V2Te9 in C2/c by r²SCAN+rVV10 -> V root mean square displacement (1D RMSD) at 298 K 0.117 angstrom, Te root mean square displacement (1D RMSD) at 298 K 0.142 angstrom
BiSb7Te12 in C2/m by r²SCAN+rVV10 -> Bi root mean square displacement (1D RMSD) at 298 K 0.129 angstrom, Sb root mean square displacement (1D RMSD) at 298 K 0.133 angstrom, Te root mean square displacement (1D RMSD) at 298 K 0.118 angstrom